Formula & Symmetry & Case & Functional & Result \\
\hline
half-Heusler ScRhTe & - & - & r²SCAN & elastic constant (C11) 187 GPa; elastic constant (C12) 87.7 GPa; elastic constant (C44) 53.8 GPa \\
Ba3Sr2CaTe6 & C2/m & holes & r2SCAN+SOC & highest power factor over relaxation time (300 K) 5.7 ×10¹⁰ W/(m K² s); highest power factor over relaxation time (600 K) 15 ×10¹⁰ W/(m K² s); highest power factor over relaxation time (900 K) 25 ×10¹⁰ W/(m K² s) \\